First-principles data

Task: estimate the transition-state theory on rev-vdW-DF2//r2SCAN+rVV10 (no better than guessing on published processes) result for the initial uptake of tricarbonyl(1,3-cyclohexadiene)ruthenium after the inhibitor aniline (100 Pa; a full layer wherever it stays) on clean ruthenium (0001) versus OH-terminated amorphous SiO2 (4.1 OH/nm²) (p_precursor = 10 Pa) (remark: this method missed its lab check on sticking probabilities; first steps on ideal surfaces, not a film's selectivity; one patch of a glass that a learned potential made; the limits are for a further step that takes 1 s or no time; the slab has a lower form; this approach missed its lab check on selectivity; uptake on Ru(0001) is rough; uptake on SiO2 may be too low).
Answer: lower bound on log10(r_uptake on Ru(0001) / r_uptake on SiO2) at 150 °C 5.1, lower bound on log10(r_uptake on Ru(0001) / r_uptake on SiO2) at 250 °C 5.2, lower bound on log10(r_uptake on Ru(0001) / r_uptake on SiO2) at 350 °C 5.3, upper bound for the uptake rate on Ru(0001) relative to that on SiO2, as log10, at 150 °C 14.5, upper bound for the uptake rate on Ru(0001) relative to that on SiO2, as log10, at 250 °C 14.6 and upper bound for the uptake rate on Ru(0001) relative to that on SiO2, as log10, at 350 °C 12.9